Computed values

DFT-PBE predicts that a nanosheet of tin selenide (SnSe) (+2% in-plane biaxial strain) has an energy relative to the unstrained cell of 5.320 meV/atom, a mean in-plane stress, positive in tension of 0.851 N/m and a hole mass (harmonic mean over directions) of 0.203 m_e.
DFT-PBE predicts that orthorhombic silica (SiO2) (C222_1, No. 20) (under biaxial strain of +1% in the (001) plane) has an energy relative to the unstrained cell of 0.646 meV/atom and a mean in-plane stress, positive in tension of 0.627 GPa.
DFT (LDA) gives MoSSe (P-6m2) (-2.4% uniaxial strain along [1-100], other dimensions held) an energy relative to the unstrained cell of 7.655 meV/atom and a uniaxial stress, positive in tension of -5.756 GPa.
MACE-MPA-0 (machine-learned potential) gives monoclinic ordered Hf0.625Ti0.375N (C2/m, No. 12) (under +5.4% shear between [010] and [001]) an energy relative to the unstrained cell of 12.96 meV/atom and a shear stress of 7.076 GPa.
DFT-PBE gives CuAu-ordered InGaP2 (P-4m2) (+1.5% biaxial strain in the (001) plane) an energy relative to the unstrained cell of 3.132 meV/atom and a mean in-plane stress, positive in tension of 1.464 GPa.
PET-OMat-S (machine-learned potential) predicts that wurtzite gallium nitride (uniaxial ε_[1-100] = +2%, ε_⊥ = 0) has an energy relative to the unstrained cell of 4.890 meV/atom and a uniaxial stress, positive in tension of 6.537 GPa.
PET-OMat-S (machine-learned potential) gives Ba2TiTaO6 (P4/mmm) (+0.8% uniaxial strain along [001]) an energy relative to the unstrained cell of 0.539 meV/atom and a uniaxial stress, positive in tension of 1.601 GPa.
PET-OMat-S (machine-learned potential) gives hexagonal Mg-Ag-In compound Mg2Ag3In3 (P-6m2, No. 187) (+2.4% equibiaxial strain in (0001), other strain components zero) an energy relative to the unstrained cell of 6.798 meV/atom and a mean in-plane stress, positive in tension of 2.086 GPa.
PET-OMat-S (machine-learned potential) gives CaY2CrO6 (R-3) (-2% biaxial strain in the (0001) plane) an energy relative to the unstrained cell of 10.82 meV/atom and a mean in-plane stress, positive in tension of -6.846 GPa.
DFT-PBE predicts that orthorhombic HfZrN (hafnium zirconium nitride) (Cmmm, No. 65) (under biaxial strain of -1.6% in the (100) plane) (remark: doubtful: it includes the strain energy of another functional's geometry) has an energy relative to the unstrained cell of 22.00 meV/atom.
PBE+D3(BJ) predicts that tetradymite-type Sb2SeTe2 (uniaxial ε_[11-20] = +3%, ε_⊥ = 0) has an energy relative to the unstrained cell of 6.671 meV/atom and a uniaxial stress, positive in tension of 2.367 GPa.
MACE-MPA-0 (machine-learned potential) predicts that orthorhombic SnSi2Ge3 (Imm2, No. 44) (under biaxial strain of +2.4% in the (001) plane) has an energy relative to the unstrained cell of 7.350 meV/atom and a mean in-plane stress, positive in tension of 2.000 GPa.
PET-MAD-S 1.6 (machine-learned potential) predicts that cubic tungsten trioxide (WO3) (Pm-3m, No. 221) (uniaxial [111] strain of -3%) has an energy relative to the unstrained cell of 6.876 meV/atom and a uniaxial stress, positive in tension of -5.238 GPa.
AM05 predicts that rhombohedral ordered Ba0.5Sr0.5O (R-3m, No. 166) (under biaxial strain of -1.2% in the (11-20) plane) has an energy relative to the unstrained cell of 2.749 meV/atom and a mean in-plane stress, positive in tension of -1.961 GPa.
PET-MAD-S 1.6 (machine-learned potential) predicts that a nanosheet of ordered In0.75Ga0.25Se0.75S0.25 (-0.75% in-plane biaxial strain) has an energy relative to the unstrained cell of 0.934 meV/atom and a mean in-plane stress, positive in tension of -0.611 N/m.
DFT-r2SCAN gives tetragonal ordered Mg0.25Zn0.75O (I-42m, No. 121) (under biaxial strain of -3% in the (100) plane) an energy relative to the unstrained cell of 7.557 meV/atom and a mean in-plane stress, positive in tension of -3.566 GPa.